Computed values

W2N3 (P63/mmc) | r2SCAN+D3(BJ) | cell volume per atom 11.1 Å^3/atom
Ba3EuTi4O10 (I4/mmm) | r2SCAN meta-GGA | transverse sound velocity vt of the polycrystalline aggregate 3.660 km s⁻¹ | Debye temperature from elastic wave velocities 500.6 K
La2FeGaC (P4/mmm) | HISS | net magnetic moment μ 0.51 μ_B/atom
Ag1 B2 Cu1 Se4 (I-4, no. 82) | PET-MAD-S 1.6 (machine-learned potential) | cell volume per atom 18.0 Å^3/atom
F2 O9 Pb2 Ti4 (C2/m, no. 12), +2% biaxial strain in the (010) plane | optB88-vdW | calculated Eg (direct) 2.601 eV
LaMo2SiGeC (P4mm) | vdW-DF2 | calculated bandgap 0.00 eV
Cu2 Se2 Te1 Ti1 (Imm2, no. 44), -3% biaxial strain in the (001) plane | SevenNet-0 (machine-learned potential) | cell volume per atom 23.5 Å^3/atom
2H delafossite AgAlO2, -1.2% biaxial strain in the (11-20) plane | r2SCAN meta-GGA | calculated Eg (direct) 3.209 eV
Hf1 N2 W1 (P-6, no. 174), +0.8% biaxial strain in the (10-10) plane | r2SCAN meta-GGA | lattice parameter c 5.873 Å | crystallographic density Dx 13.94 g/cm^3 | average distance from each atom to its closest neighbor 2.093 Å | shortest Hf–X distance (X in the first shell) 2.098 Å | largest Hf–ligand distance in the first coordination shell 2.227 Å | out-of-plane strain normal to (10-10) -0.570 %
Al4 Co5 Ti1 (P4/mmm, no. 123) | r2SCAN meta-GGA (remark: doubtful) | net magnetic moment μ 0.04 μ_B/atom
C1 Co3 Rh1 (Pm-3m, no. 221) | SCAN+rVV10 (remark: doubtful) | cell volume per atom 10.6 Å^3/atom
Pd5 Pt1 Sn8 (P2/m, no. 10) | r2SCAN meta-GGA | shortest Sn–X distance (X in the first shell) 2.674 Å | largest Sn–ligand distance in the first coordination shell 3.067 Å
O4 Pb2 Zr1 (I4/mmm, no. 139), at 12 GPa | HSE06 hybrid DFT | cell volume per atom 14.5 Å^3/atom
Be1 Cd4 Se5 (I-4, no. 82) | PET-OMAD-S (machine-learned potential) | heat of formation -0.60 eV per atom
Ce3 Lu1 S1 Se1 Te2 (Pm, no. 6) | DFT (PBEsol) | average DOS within approximately ±0.2 eV of the Fermi level 2.826 states/eV per atom | spin polarization near the Fermi level 71.08 % | maximum spin magnetic moment on a single atom 0.855 μB
N1 V2 Zr1 (Cmmm, no. 65), at 10 GPa | r2SCAN meta-GGA | cell parameter a 4.512 Å | lattice parameter b 7.922 Å | lattice parameter c 2.852 Å | crystallographic density Dx 6.747 g/cm^3 | average distance from each atom to its closest neighbor 2.049 Å | shortest Zr–X distance (X in the first shell) 2.256 Å
La2Ir3PdSi4 (P-4m2) | r2SCAN meta-GGA (remark: without LO-TO splitting) | highest phonon wavenumber at q = 0 (without LO–TO splitting) 340 1/cm
Cu1 O8 Zn7 (P4/mmm, no. 123), -1% biaxial strain in the (110) plane | r2SCAN meta-GGA | average DOS within approximately ±0.4 eV of the Fermi level 0.067 states/eV per atom | spin polarization near the Fermi level -80.87 % | maximum spin magnetic moment on a single atom 0.648 μB | E(ε) − E(0) 1.862 meV per atom | half-trace of the in-plane stress tensor (compression negative) -3.136 GPa
Cs2 O4 U1 (I4/mmm, no. 139), +0.75% biaxial strain in the (001) plane | r2SCAN meta-GGA | out-of-plane strain normal to (001) -0.585 %
Cu5 Ti1 (F-43m, no. 216), +1.5% uniaxial strain along [110], other dimensions held | HSE06 hybrid DFT | average DOS within approximately ±0.2 eV of the Fermi level 0.489 states/eV per atom | E(ε) − E(0) 1.968 meV per atom | uniaxial stress σ (positive in tension) 3.205 GPa
Ag1 Cu1 Ge1 Hg1 S4 (Ama2, no. 40), on the lattice of AgCuHgGeSe4 | r2SCAN meta-GGA | average distance from each atom to its closest neighbor 2.351 Å | S-site bond length averaged over the 4 nearest neighbours 2.565 Å
Bi1 Br1 Se1 (P21/m, no. 11) | HSE06+D3 | cell volume per atom 32.7 Å^3/atom
Au1 Ga1 Sc1 (C2/m, no. 12) | r2SCAN meta-GGA | average DOS within approximately ±0.2 eV of the Fermi level 0.377 states/eV per atom | relative total energy (P-6m2 phase taken as zero) 16.32 meV per atom
C6 Cl4 Ru2 Se6 (C2/m, no. 12), at 2 GPa | DFT-LDA | cell volume per atom 22.0 Å^3/atom